First-principles data

tetragonal nickel phosphide (Ni2P) (space group No. 140) / SevenNet-0 (machine-learned potential) (remark: doubtful) / formation energy from the elements: -0.42 eV atom⁻¹; vs experiment: Ni2P (P-62m): formation enthalpy -44 kcal/mol (298 K)
trigonal Zr5TaSiC3 (space group No. 156) / DFT (LDA) / formation energy from the elements: -0.58 eV atom⁻¹